First-principles data

| Compound | Symmetry | System | Method | Result |
|---|---|---|---|---|
| α-ZrSi | Pnma | (100) surface, 10.4 Å film | GGA-PBEsol | DOS within ~0.2 eV of EF 0.544 states/eV per atom |
| Pb6SSe3Te2 | P3m1 | - | DFT-LDA | computed max. energy gap near EF 0.229 eV; computed energy of the lowest unoccupied state relative to the highest occupied state 0.229 eV |
| GeO7SiY2 | Cm | - | TPSS | CBM effective mass 0.48 m_0 |
| AgCuIn4 | I422 | (100) slab, t_film = 10.3 Å | r²SCAN | work function Φ 3.99 eV |